Calculated properties

an isolated pair of neutral Ca and Pb atoms, lowest electronic state found, relative to the separate atoms by scalar-relativistic MP2 (remark: not checked against measurements; lacks spin-orbit coupling, which matters here) => interatomic potential energy U(r) at r = 1.6 Å 21.07 eV, interatomic potential energy U(r) at r = 1.8 Å 10.47 eV, interatomic potential energy U(r) at r = 2 Å 5.258 eV, interatomic potential energy U(r) at r = 2.2 Å 2.417 eV, interatomic potential energy U(r) at r = 2.4 Å 0.556 eV, interatomic potential energy U(r) at r = 2.6 Å -0.404 eV
single gas-phase pair of neutral W and Au atoms, lowest electronic state found, relative to the separate atoms by scalar-relativistic r2SCAN (remark: not checked against measurements) => interatomic potential energy U(r) at r = 1 Å 311.3 eV
single gas-phase pair of neutral Ba and Ir atoms, lowest electronic state found, relative to the separate atoms by scalar-relativistic CCSD(T) (remark: not checked against measurements; lacks spin-orbit coupling, which matters here) => interatomic potential energy U(r) at r = 2 Å -1.749 eV, interatomic potential energy U(r) at r = 2.2 Å -2.949 eV
single gas-phase pair of neutral B and Zn atoms, lowest electronic state found, relative to the separate atoms by scalar-relativistic MP2 (remark: not checked against measurements) => interatomic potential energy U(r) at r = 0.8 Å 61.93 eV, interatomic potential energy U(r) at r = 0.9 Å 39.19 eV, interatomic potential energy U(r) at r = 1 Å 25.48 eV, interatomic potential energy U(r) at r = 1.1 Å 16.67 eV, interatomic potential energy U(r) at r = 1.2 Å 10.83 eV, interatomic potential energy U(r) at r = 1.3 Å 6.914 eV
an isolated pair of neutral Al and Ru atoms, lowest electronic state found, relative to the separate atoms by scalar-relativistic MP2 (remark: not checked against measurements) => interatomic potential energy U(r) at r = 0.5 Å 1092.2 eV, interatomic potential energy U(r) at r = 0.6 Å 617.6 eV, interatomic potential energy U(r) at r = 0.8 Å 236.9 eV, interatomic potential energy U(r) at r = 0.9 Å 150.4 eV, interatomic potential energy U(r) at r = 1 Å 94.21 eV, interatomic potential energy U(r) at r = 1.1 Å 58.50 eV
single gas-phase pair of neutral N and Sr atoms, lowest electronic state found, relative to the separate atoms by scalar-relativistic PBE0 (remark: not checked against measurements) => interatomic potential energy U(r) at r = 1 Å 41.68 eV, interatomic potential energy U(r) at r = 1.1 Å 24.40 eV, interatomic potential energy U(r) at r = 1.2 Å 14.19 eV, interatomic potential energy U(r) at r = 1.3 Å 8.099 eV, interatomic potential energy U(r) at r = 1.4 Å 4.365 eV, interatomic potential energy U(r) at r = 1.5 Å 1.981 eV
single gas-phase pair of neutral P and Cl atoms, lowest electronic state found, relative to the separate atoms by scalar-relativistic ωB97M-V (remark: not checked against measurements) => interatomic potential energy U(r) at r = 0.15 Å 9227.1 eV, interatomic potential energy U(r) at r = 0.2 Å 5323.7 eV, interatomic potential energy U(r) at r = 0.25 Å 3347.4 eV, interatomic potential energy U(r) at r = 0.3 Å 2272.8 eV, interatomic potential energy U(r) at r = 0.35 Å 1652.1 eV, interatomic potential energy U(r) at r = 0.4 Å 1202.4 eV
single gas-phase pair of neutral Ag and In atoms, lowest electronic state found, relative to the separate atoms by scalar-relativistic PBE0 (remark: not checked against measurements) => interatomic potential energy U(r) at r = 0.35 Å 8829.0 eV, interatomic potential energy U(r) at r = 0.4 Å 6089.1 eV, interatomic potential energy U(r) at r = 0.45 Å 4398.5 eV, interatomic potential energy U(r) at r = 0.5 Å 3275.8 eV, interatomic potential energy U(r) at r = 0.6 Å 1867.8 eV, interatomic potential energy U(r) at r = 0.7 Å 1069.1 eV
single gas-phase pair of neutral K and Ti atoms, lowest electronic state found, relative to the separate atoms by scalar-relativistic CCSD(T) (remark: not checked against measurements) => interatomic potential energy U(r) at r = 1.3 Å 28.18 eV, interatomic potential energy U(r) at r = 1.4 Å 19.61 eV, interatomic potential energy U(r) at r = 1.5 Å 13.64 eV, interatomic potential energy U(r) at r = 1.6 Å 9.478 eV, interatomic potential energy U(r) at r = 1.8 Å 4.665 eV
an isolated pair of neutral Sc and Ru atoms, lowest electronic state found, relative to the separate atoms by scalar-relativistic PBE0 (remark: not checked against measurements) => interatomic potential energy U(r) at r = 0.25 Å 9593.9 eV, interatomic potential energy U(r) at r = 0.3 Å 6396.1 eV, interatomic potential energy U(r) at r = 0.35 Å 4307.7 eV, interatomic potential energy U(r) at r = 0.4 Å 2994.8 eV, interatomic potential energy U(r) at r = 0.45 Å 2154.2 eV, interatomic potential energy U(r) at r = 0.5 Å 1586.1 eV
single gas-phase pair of neutral C and Xe atoms, lowest electronic state found, relative to the separate atoms by scalar-relativistic Hartree-Fock (remark: not checked against measurements) => interatomic potential energy U(r) at r = 1.6 Å 6.517 eV, interatomic potential energy U(r) at r = 1.8 Å 3.254 eV, interatomic potential energy U(r) at r = 2 Å 1.775 eV, interatomic potential energy U(r) at r = 2.2 Å 1.016 eV, interatomic potential energy U(r) at r = 2.4 Å 0.588 eV
single gas-phase pair of neutral W and Re atoms, lowest electronic state found, relative to the separate atoms by scalar-relativistic PBE0 (remark: not checked against measurements) => interatomic potential energy U(r) at r = 1 Å 269.2 eV